Simulation summary

AlH(CH$_3$)$_2$ on aluminum-terminated γ-TiAl(110) with a pre-existing iodine coverage of 7.3 atoms per nm² (1.37 nm² surface supercell) was studied in rev-vdW-DF2 (remark: the surface itself rearranges; the layer rearranges into a lower form than its reference; an adsorbed state may be short-lived; the layer has a lower arrangement that the search missed; the search may have missed a lower arrangement of the layer; may include a further rebuilding of the surface), where its shortest bond from adsorbate H to surface Al equals 1.74 Å, its longest Al-C bond length within the adsorbate equals 1.97 Å and its Al-H bond length within the adsorbate equals 1.76 Å.